Within optB88-vdW, a neutral missing boron atom (v(B)) in LaRu₂Al₂B [P4/mmm] (pure-element reservoirs, 24-atom supercell) (remark: doubtful: it includes the strain energy of another functional's geometry) is found to have a defect formation energy of 1.72 eV.

A neutral Ti vacancy in BaPbTi2O6 [P4mm] (30-atom cell, from the pure elements) was studied in PET-MAD-S 1.6 (machine-learned potential), where its defect formation energy equals 13.38 eV.

Within r2SCAN, a neutral silicon-on-carbon antisite defect (Si(C)) in CSi₃ [P-4m2] (C-rich limit, 32-atom supercell) (remark: doubtful: it includes the strain energy of another functional's geometry) is found to have a defect formation energy of -0.60 eV.

A neutral In vacancy in φ-AgIn2 [I4/mcm] (24-atom cell, Ag-rich) was studied in PBEsol (remark: doubtful: it includes the strain energy of another functional's geometry), where its defect formation energy equals 1.09 eV.

A neutral missing indium atom (v(In)) in InGaSbAs [P3m1] (pure-element reservoirs, 36-atom supercell) was studied in PW91 (remark: doubtful: it includes the strain energy of another functional's geometry), where its defect formation energy equals 2.77 eV.

Within PET-MAD-S 1.6 (machine-learned potential), a neutral missing silicon atom (v(Si)) (site 12 of 13) in Ge₃Si₁₃ [Cm] (Ge-rich limit, 32-atom supercell) is found to have a defect formation energy of 3.53 eV.

Within r2SCAN, a neutral missing mercury atom (v(Hg)) in KHg₂ [Imma] (K-rich limit, 24-atom supercell) is found to have a defect formation energy of 0.03 eV.

Within MACE-MPA-0 (machine-learned potential), a neutral Hg vacancy in HgSnCO [R3m] (64-atom cell, from the pure elements) is found to have a defect formation energy of 1.14 eV.

Within MACE-MPA-0 (machine-learned potential), a neutral N vacancy (next to 1 In and 5 Sc) in Sc3InN4 [Cmmm] (32-atom cell, from the pure elements) is found to have a defect formation energy of 3.32 eV.

A neutral arsenic-on-sulfur antisite defect (As(S)) (site 4 of 4) in aktashite (Cu₆Hg₃As₄S₁₂) (pure-element reservoirs, 25-atom supercell) was studied in SevenNet-l3i5 (machine-learned potential), where its defect formation energy equals 0.73 eV.

A neutral tellurium-on-cadmium antisite defect (Te(Cd)) (site 4 of 4) in Cd₇HgSe₆Te₂ [Amm2] (pure-element reservoirs, 32-atom supercell) was studied in PET-OMAD-S (machine-learned potential), where its defect formation energy equals 2.56 eV.

Within PBE, a neutral N vacancy (next to 1 Al and 3 Ga) in GaAl2N3 [P3m1] (24-atom cell, from the pure elements) (remark: doubtful: it includes the strain energy of another functional's geometry) is found to have a defect formation energy of 3.38 eV.

A neutral missing selenium atom (v(Se)) (site 1 of 2) in Hf₂SSe₂Te [Pm] (pure-element reservoirs, 24-atom supercell) was studied in LDA (remark: doubtful: it includes the strain energy of another functional's geometry), where its defect formation energy equals 3.00 eV.

A neutral missing carbon atom (v(C)) (site 1 of 3) in Ti₈C₅ [R-3m] (Ti-rich limit, 26-atom supercell) was studied in r2SCAN, where its defect formation energy equals 0.83 eV.

A neutral Ba interstitial in BaPbHf2O6 [Pmm2] (30-atom cell, from the pure elements) was studied in SevenNet-0+D3(BJ) (machine-learned potential) (remark: doubtful), where its defect formation energy equals 1.39 eV.

A neutral missing copper atom (v(Cu)) in L11 PtCu (Pt-rich limit, 32-atom supercell) was studied in PET-OMat-S (machine-learned potential), where its defect formation energy equals 0.77 eV.